Task: estimate the HISS result for the calcium iridium boride CaIrB (space group P-6m2, hexagonal).
Answer: density of states within about 0.2 eV of the Fermi level 0.304 states/eV per atom and mean Fermi velocity 6.392 10⁵ m/s